Calculated properties

[DFT-PBEsol] CdZn2SSe2 (space group I-4m2): bulk modulus B_0 = 65 GPa
[DFT-PBEsol] rhombohedral AsCa2Pd3 (space group R-3m, no. 166): formation energy from the elements = -0.79 eV per atom
[DFT-PBEsol] tetragonal AgV (space group P4/nmm, no. 129): atomic volume = 14.9 Å³/atom
[DFT-r2SCAN] tetragonal ordered MgS0.5Se0.5 (space group I-42d, no. 122) (remark: without LO-TO splitting): highest phonon wavenumber at q = 0 (without LO–TO splitting) = 337 cm^-1
[AM05] MgAl2GeO6 (space group R3): computed band gap E_g = 4.30 eV
[DFT-r2SCAN] monoclinic ordered In0.75Ga0.25N (space group Pm, no. 6): computed direct band gap = 0.342 eV
[r²SCAN+D3(BJ)-ATM] cubic AlBr6Cs2Na (space group Fm-3m, no. 225): formation energy from the elements = -1.90 eV per atom
[PBEsol+D3(BJ)] tetragonal BrH2ISr2 (space group P4mm, no. 99): lowest zone-center optical phonon frequency (negative if imaginary) = 82.92 cm^-1